First-principles data

r²SCAN predicts that RbCaFe4As4 (P4/mmm, no. 123) has an E_f of -0.47 eV/atom.
r²SCAN gives CaLa2Au4Sn3 (P3m1, no. 156) an E_f of -0.79 eV/atom.
r²SCAN predicts that Sr3La2Al2O9 (I4/mmm, no. 139) has an E_f of -3.37 eV/atom.
PBE0 gives ThZr2F12 (C2/m, no. 12) an E_f of -4.08 eV/atom.
r²SCAN gives ordered K0.5Li0.5O (C2, no. 5) an E_f of -1.31 eV/atom.
HSE gives CuAu-I In0.5Al0.5As an E_f of -0.47 eV/atom.
r²SCAN gives HfZr2Si3O12 (Fddd, no. 70) an E_f of -3.43 eV/atom.
GGA-PBE predicts that Zr5VSb3 (P63/mcm, no. 193) has an E_f of -0.50 eV/atom.
GGA-PBE gives Tb2MgGe2 (P4/mbm, no. 127) an E_f of -0.78 eV/atom.
r²SCAN gives Lu2HgF8 (Cm) an E_f of -3.59 eV/atom.
r²SCAN predicts that FePtBe2 (I4/mmm, no. 139) has an E_f of -0.43 eV/atom.
r²SCAN gives Na5LiSi2O7 (P1, no. 1) an E_f of -2.38 eV/atom.
HSEsol predicts that KSr3GeCl3 (Pm-3m, no. 221) has an E_f of -1.76 eV/atom.
r2SCAN+rVV10 gives Pb2GeCl6 (P31m, no. 157) an E_f of -1.26 eV/atom.
r2SCAN+rVV10 predicts that HfMoI7 (C2/m, no. 12) has an E_f of -0.73 eV/atom.
r²SCAN predicts that Ca4Bi2O7 (P2, no. 3) has an E_f of -2.40 eV/atom.
r²SCAN predicts that Ba2NiGe3 (P-62m, no. 189) has an E_f of -0.54 eV/atom.
r2SCAN+rVV10 predicts that K3CdTl5 (Cmcm) has an E_f of -0.14 eV/atom.
r2SCAN+rVV10 gives CdVO3Cl (C2/m) an E_f of -2.09 eV/atom.
r2SCAN+rVV10 predicts that IrSCl (P63mc, no. 186) has an E_f of -0.58 eV/atom.
r²SCAN gives ordered Ba0.25Ca0.75 (P4/mmm, no. 123) an E_f of 0.03 eV/atom.
r²SCAN gives SiH4 (P21/c) an E_f of 0.00 eV/atom.
r2SCAN+rVV10 predicts that Na3GdCl6 (R-3, no. 148) has an E_f of -2.34 eV/atom.
r2SCAN+U+rVV10 predicts that MnF2·H2O (Amm2, no. 38) has an E_f of -2.01 eV/atom.